Simulation summary

At the PBE+D3(BJ) level, a neutral Zn vacancy in ZnO (F-43m) (32-atom cell) (remark: doubtful: the moment doesn't fit the electron count, so bands are partly filled on this k-mesh) shows a total magnetic moment per cell of 1.75 μ_B and a highest spin moment of any atom of 0.244 μ_B.

At the PBE+D3(BJ) level, C replacing N (site 5 of 6) in Ga2AlN3 (P3m1) (with 16.7% carbon) (remark: doubtful) shows a total magnetic moment per cell of 0.210 μ_B and a highest spin moment of any atom of 0.062 μ_B.

According to vdW-DF-cx, S replacing N (site 1 of 4) in α-Si3N4 (P31c) (substitution level 1/16) (remark: doubtful: the moment doesn't fit the electron count, so bands are partly filled on this k-mesh) has a total magnetic moment per cell of 0.833 μ_B and a highest spin moment of any atom of 0.176 μ_B.

At the LDA level, Ti replacing In in InGa2AlAs4 (P-4m2) (substitution level 1/4) shows a total magnetic moment per cell of 0.925 μ_B and a highest spin moment of any atom of 0.712 μ_B.

According to LDA, a neutral Li antisite on the In site in chalcopyrite LiInTe2 (32-atom supercell) has a total magnetic moment per cell of 0.000 μ_B and a highest spin moment of any atom of 0.000 μ_B.

At the PBEsol level, Pb replacing In in wurtzite InP (P63mc) (substitution level 1/18) (remark: doubtful) shows a total magnetic moment per cell of 0.010 μ_B and a highest spin moment of any atom of 0.002 μ_B.